Computed values

At the r²SCAN+rVV10 on rev-vdW-DF2 geometries level, an ordered monolayer of the carboxylic acid C12H22O2 (R-COOH → RCOO* + ½ H2, R = undec-10-enyl) on clean Rh(111) (remark: not checked against measurements; a small difference, which magnifies errors) shows a reaction energy per added molecule (on going from 4.02 to 4.60 per nm², negative if favourable) of -2.2 eV and a reaction energy per added molecule (on going from 4.60 to 5.36 per nm², negative if favourable) of -1.1 eV.
According to optB88-vdW on rev-vdW-DF2 geometries, an ordered monolayer of the alcohol C8H18O (R-OH → RO* + H*, R = octyl, H* on a surface anion) on clean rutile SnO2(110) (remark: not checked against measurements; sensitive to the slab's thickness; a small difference, which magnifies errors; at one density or more, protons moved, so the layer isn't quite the equation's product) has a reaction energy per added molecule (on going from 3.11 to 4.66 per nm², negative if favourable) of -1.5 eV.